Calculated properties

r²SCAN+U run on MgV2P2O8 [C2/c, monoclinic] finished: dNN(P–O) = 1.52 Å, dNN(V–O) = 2.04 Å, dNN(Mg–O) = 2.08 Å
DFT (r2SCAN) run on Zn3Ti3N [Fd-3m, cubic] finished: dNN(Ti–N) = 2.11 Å, closest Zn–Zn contact distance = 2.47 Å